Computed values

PET-OMat-S+D3(BJ) (machine-learned potential) gives LiAg2TaSe4 (I-4) (-3% uniaxial strain parallel to [100]) a total energy per atom referenced to zero strain of 1.379 meV per atom and a σ_uniaxial (tensile > 0) of -0.582 GPa.
DFT-HSE06 gives Zr6C2O (P42/mnm) (lattice fixed to that of Ti6C2O) a density of states N(E) averaged over approximately EF ± 0.4 eV of 0.394 states/eV per atom.
DFT-PBEsol predicts that CaMg3Ti4N8 (P1) has a V/N of 12.7 Å^3/atom.
DFT-PBEsol gives Ti3Nb2Ru3 (Cmmm) a V/N of 15.0 Å^3/atom.
DFT-PBEsol predicts that Pb2ZnNSb (P21/m) has an E_f of 0.25 eV per atom.
DFT-r2SCAN gives BaRhSeO6 (P312) (lattice fixed to that of BaRhTeO6) a net magnetization of 0.11 μ_B/atom.
DFT-PBEsol predicts that Li5NCl2 (Immm) has a computed bandgap of 2.29 eV.
B3PW91 gives ScPb2TaO6 (P21/c) (under 6 GPa pressure) a computed direct band gap of 4.043 eV.
vdW-DF3-opt2 gives SiH4 (I-43m) a V/N of 12.9 Å^3/atom.
DFT-HSE06 gives Pd8SbP2 (C2/m) a density of states N(E) averaged over approximately EF ± 0.4 eV of 0.287 states/eV per atom.
HSEsol gives Nb2CoAl4 (Cm) (↑↓↑↓ spin stacking of (110) planes) a net magnetization of 0.00 μ_B/atom.
PET-OMat-S (machine-learned potential) gives InAl7As7P (Cm) a lowest zone-centre optic mode frequency (negative when imaginary) of 50.18 cm⁻¹.
DFT-HSE06 gives Ru4CoIr7 (C2) (-3.6% uniaxial strain parallel to [010]) a density of states N(E) averaged over approximately EF ± 0.4 eV of 0.686 states/eV per atom, a total energy per atom referenced to zero strain of 40.25 meV per atom and a σ_uniaxial (tensile > 0) of -27.72 GPa.
Measurements on FeS (phase not stated) find a bulk modulus of 73 GPa. DFT-PBEsol gives FeS (P63/mmc) a bulk elastic modulus of 204 GPa.
MACE-MPA-0 (machine-learned potential) predicts that LaPtPdIn (P63mc) has a V/N of 22.7 Å^3/atom.
PBEsol+DMFT predicts that WMoIr2Co4 (Amm2) ((001) in-plane biaxial strain of -1%) has a largest persistent d-electron local moment in the paramagnet of 0.302 μ_B, a max. instantaneous d moment of 1.759 μ_B and a quasiparticle mass enhancement 1/Z of 1.452.
DFT-HSE06 gives KLiCrO4 (I-4) a computed bandgap of 4.60 eV.
Measurements on CoNi (Fm-3m) at ambient pressure find a saturation moment per atom of 1.2 μB (extrapolated to 0 K and infinite field, magnetic induction). DFT-r2SCAN predicts that CoNi (Pmma) (under 20 GPa pressure) has a net magnetization of 1.29 μ_B/atom.
DFT-r2SCAN predicts that In2BiAs (P-4m2) (on the lattice of In2BiSb) has a computed bandgap of 0.00 eV.
DFT-r2SCAN predicts that Al2PSb (I-42d) (ε = -2.4% along [100], all other strain components zero) has a hole effective mass mh* harmonically averaged over directions of 0.315 mₑ, a total energy per atom referenced to zero strain of 4.908 meV per atom and a σ_uniaxial (tensile > 0) of -2.683 GPa.
DFT-PBEsol gives CaAu4In2Sn (R-3m) a density of states N(E) averaged over approximately EF ± 0.2 eV of 0.360 states/eV per atom.
DFT-r2SCAN predicts that Ag7Ni2 (I4/mmm) has an E_f of 0.15 eV per atom.
DFT-HSE06 predicts that LaY2Al3O9 (Cm) has an E_f of -3.26 eV per atom.
optB88-vdW predicts that HfReSe3Te (Pm) has a density of states N(E) averaged over approximately EF ± 0.4 eV of 0.627 states/eV per atom.
PET-MAD-S 1.6 (machine-learned potential) predicts that Ag5Si (Amm2) (+1% uniaxial strain along [100]) has a total energy per atom referenced to zero strain of 0.610 meV per atom and a σ_uniaxial (tensile > 0) of 1.128 GPa.
DFT-PBEsol predicts that Cs2AgAuSe2 (P-6m2) has a V/N of 31.0 Å^3/atom.
DFT (LDA) gives elemental sulfur (S) (R-3) (under 1.5 GPa pressure) an electron effective mass of 0.85 mₑ.
PET-OMat-S (machine-learned potential) gives VRe (Imma) (lattice fixed to that of VCr) a Hill shear modulus of 198.3 GPa, a Young's modulus E in the Hill approximation of 522.2 GPa, a polycrystalline Poisson's ratio ν (Hill average) of 0.317, a longitudinal wave speed cL in a polycrystal of 6.819 km/s, an isotropic aggregate VS of 3.531 km/s and a Debye temperature (elastic) of 508.7 K.
PET-OMat-S (machine-learned potential) gives ZnInGaSe3Te (P1) (P1 order with 50% unlike pairs) a relative energy vs. the P1 ordering with 100% heteroatomic pairs of 10.76 meV per atom.
DFT-HSE06 gives a sheet of HfSnSSe3 a VBM depth below vacuum of 6.54 eV.
LC-ωPBE predicts that SrAuO2 (C2/m) has a computed direct band gap of 8.085 eV.
HSE06+BSE gives Pb2ScBiO6 (R-3) a n_BSE(589 nm) of 2.643.